First-principles data

clean NiSi(010) (Pnma setting, b the shortest axis), surface Ni atom (bonded to 5 Si, and to Cl of the adsorbate; level with the adsorbate-free surface's top heavy atom) beside reacted SnCl4 (split into Cl2Sn (on Ni and Si) and 2 × Cl (on Si)), coverage 0.89 per nm² | PBEsol ΔSCF on r2SCAN+rVV10 geometries (remark: its lab check passed, but had no case like this; the thin slab distorts; the surface is metastable, as it has a lower form; other products may be lower) | Ni 2p3/2 BE shift from the substrate signal: -1.14 eV